amorphous indium-gallium oxide (1:1 In:Ga), In atom (bonded to 6 O; 3.29 Å from the defect) at interstitial H (charge -1; as a hydroxyl; nearest metals Ga at 2.6 Å, In at 2.7 Å, In at 2.9 Å, In at 2.9 Å and Ga at 2.9 Å); r²SCAN (remark: such values missed their lab check, which had only other elements; a learned potential made the glass; metals trap two of the electrons, and in HSE06 such forms are almost never as stable as charge +1); QCC C_Q for In-115: 248 MHz; η (EFG): 0.25
In-Ga-Zn oxide (amorphous, 2:1:2 metal atomic ratio), In atom (neighbours O at 2.08, 2.26, 2.27, 2.28 and 2.31 Å; H at 1.83 Å; nearest metal Ga at 3.22 Å; 1.83 Å from the defect) at interstitial H (charge -1; as H on metal; nearest metals In at 1.8 Å, In at 2.2 Å, Ga at 2.7 Å, Zn at 2.8 Å and Ga at 2.9 Å); r²SCAN (remark: such values missed their lab check, which had only other elements; a learned potential made the glass; usually not the lowest form at this charge); QCC C_Q for In-115: -205 MHz; η (EFG): 0.79
amorphous In-Ga oxide (In:Ga = 3:1), In atom (bonded to 7 O; to 6 O without the defect; 2.82 Å from the defect) at interstitial H (charge -1; as a hydroxyl; nearest metals In at 2.5 Å, In at 2.5 Å, In at 2.6 Å, In at 2.8 Å and In at 3.2 Å); r²SCAN (remark: such values missed their lab check, which had only other elements; a learned potential made the glass; metals trap two of the electrons, and in HSE06 such forms are almost never as stable as charge +1; includes a lasting rearrangement of the glass; the sign means little, as η is near 1); QCC C_Q for In-115: 119 MHz; η (EFG): 0.93
amorphous In-Ga-Zn oxide (In:Ga:Zn = 2:3:1), In atom (bonded to 5 O and 1 H; to 5 O without the defect; 2.01 Å from the defect) at an O vacancy holding one H (charge -1; as H on metal; the missing O was bonded to 1 In and 2 Ga; nearest metals In at 1.8 Å, Ga at 1.8 Å, Ga at 2.4 Å, Zn at 2.8 Å and In at 2.9 Å); LAK on r2SCAN geometries (remark: such values missed their lab check, which had only other elements; a learned potential made the glass; metals trap two of the electrons, and in HSE06 such forms are almost never as stable as charge +1); QCC C_Q for In-115: 110 MHz
amorphous indium-zinc oxide (1:1 In:Zn), In atom (bonded to 5 O; to 6 O without the defect; 2.68 Å from the defect) at an O vacancy (charge +2; the missing O was bonded to 4 In; nearest metals In at 1.7 Å, In at 2.5 Å, In at 2.7 Å, In at 2.7 Å and Zn at 3.5 Å); r²SCAN (remark: such values missed their lab check, which had only other elements; a learned potential made the glass; the structure isn't a minimum in HSE06); QCC C_Q for In-115: 100 MHz; η (EFG): 0.60
amorphous indium-zinc oxide (2:1 In:Zn), In atom (bonded to 5 O; 3.64 Å from the defect) at an O vacancy holding two H (charge +2; as one H on metal and a hydroxyl; the missing O was bonded to 2 In and 2 Zn; nearest metals Zn at 2.2 Å, In at 2.2 Å, Zn at 2.3 Å, In at 2.6 Å and In at 2.9 Å); LAK on r2SCAN geometries (remark: such values missed their lab check, which had only other elements; a learned potential made the glass; includes a lasting rearrangement of the glass); QCC C_Q for In-115: -235 MHz
amorphous indium-zinc oxide (5:1 In:Zn), In atom (neighbours O at 2.11, 2.16, 2.19 and 2.24 Å; H at 1.78 Å; nearest metal In at 3.17 Å; 1.78 Å from the defect) at an O vacancy holding two H (charge +2; as one H on metal and a hydroxyl; the missing O was bonded to 3 In; nearest metals In at 2.0 Å, In at 2.3 Å, In at 2.7 Å, Zn at 2.8 Å and In at 3.5 Å); HSE06 on r2SCAN geometries (remark: such values missed their lab check, which had only other elements; a learned potential made the glass); QCC C_Q for In-115: -290 MHz; η (EFG): 0.43
In-Ga-Zn oxide (amorphous, 10:1:1 metal atomic ratio), In atom (bonded to 6 O at 2.08 to 2.58 Å), quenched sample no. 5, free of defects; LAK on r2SCAN geometries (remark: such values missed their lab check, which had only other elements; a learned potential made the glass); QCC C_Q for In-115: -327 MHz
amorphous indium-gallium oxide (2:1 In:Ga), In atom (bonded to 5 O; 3.90 Å from the defect) at interstitial H (charge +1; as a hydroxyl; nearest metals Ga at 2.5 Å, In at 2.7 Å, In at 2.8 Å, Ga at 3.1 Å and In at 3.1 Å); LAK on r2SCAN geometries (remark: such values missed their lab check, which had only other elements; a learned potential made the glass; includes a lasting rearrangement of the glass); QCC C_Q for In-115: 176 MHz
In-Ga-Zn oxide (amorphous, 4:1:1 metal atomic ratio), In atom (bonded to 6 O at 2.10 to 2.41 Å), quenched sample no. 6, free of defects; r2SCAN with semicore states (remark: such values missed their lab check, which had only other elements; a learned potential made the glass); QCC C_Q for In-115: 216 MHz
In-Ga-Zn oxide (amorphous, 3:2:1 metal atomic ratio), In atom (bonded to 5 O; 3.97 Å from the defect) at interstitial H (charge -1; as a hydroxyl; nearest metals Ga at 2.4 Å, In at 2.8 Å, In at 3.0 Å, In at 3.2 Å and Ga at 3.2 Å); LAK on r2SCAN geometries (remark: such values missed their lab check, which had only other elements; a learned potential made the glass; it may ionize in a larger cell; metals trap two of the electrons, and in HSE06 such forms are almost never as stable as charge +1; includes a lasting rearrangement of the glass); QCC C_Q for In-115: 219 MHz
In-Ga-Zn oxide (amorphous, 1:4:1 metal atomic ratio), In atom (bonded to 5 O; 3.82 Å from the defect) at an O vacancy holding two H (charge 0; as two H on metals; the missing O was bonded to 1 In, 1 Ga and 2 Zn; nearest metals Zn at 1.9 Å, Zn at 2.0 Å, In at 2.2 Å, Ga at 2.3 Å and Ga at 3.6 Å); r²SCAN (remark: such values missed their lab check, which had only other elements; a learned potential made the glass; includes a lasting rearrangement of the glass); QCC C_Q for In-115: 118 MHz; η (EFG): 0.65
amorphous InGaZnO4 (a-InGaZnO4), In atom (bonded to 4 O and 1 H; to 4 O without the defect; 1.81 Å from the defect) at an O vacancy with one H 3.5 Å away (charge -1; as H on metal; the missing O was bonded to 3 In and 1 Ga; the metals nearest to the vacant site are In at 1.6 Å, In at 1.8 Å, In at 2.2 Å, Zn at 3.5 Å and Ga at 3.6 Å); LAK on r2SCAN geometries (remark: such values missed their lab check, which had only other elements; a learned potential made the glass; metals trap two of the electrons, and in HSE06 such forms are almost never as stable as charge +1); QCC C_Q for In-115: -188 MHz
amorphous In2O3, In atom (bonded to 6 O; to 5 O without the defect; 3.45 Å from the defect) at an O vacancy with one H 3.8 Å away (charge -1; as H on metal; the missing O was bonded to 3 In; the metals nearest to the vacant site are In at 1.8 Å, In at 1.9 Å, In at 2.2 Å, In at 3.5 Å and In at 3.5 Å); r²SCAN (remark: such values missed their lab check, which had only other elements; a learned potential made the glass; it may ionize in a larger cell; metals trap two of the electrons, and in HSE06 such forms are almost never as stable as charge +1); QCC C_Q for In-115: -228 MHz; η (EFG): 0.71
amorphous In-Zn oxide (In:Zn = 1:3), In atom (bonded to 6 O; 4.00 Å from the defect) at an O vacancy with one H 3.2 Å away (charge -1; as H on metal; the missing O was bonded to 4 Zn; the metals nearest to the vacant site are Zn at 1.5 Å, Zn at 1.6 Å, Zn at 2.0 Å, Zn at 2.7 Å and Zn at 3.2 Å); r²SCAN (remark: such values missed their lab check, which had only other elements; a learned potential made the glass; it may ionize in a larger cell; metals trap two of the electrons, and in HSE06 such forms are almost never as stable as charge +1); QCC C_Q for In-115: -155 MHz; η (EFG): 0.63
In-Ga-Zn oxide (amorphous, 5:1:6 metal atomic ratio), In atom (bonded to 6 O; 3.36 Å from the defect) at interstitial H (charge -1; as H on metal; nearest metals Zn at 1.6 Å, Zn at 1.7 Å, In at 3.1 Å, In at 3.4 Å and Zn at 3.4 Å); LAK on r2SCAN geometries (remark: such values missed their lab check, which had only other elements; a learned potential made the glass; usually not the lowest form at this charge; includes a lasting rearrangement of the glass); QCC C_Q for In-115: -186 MHz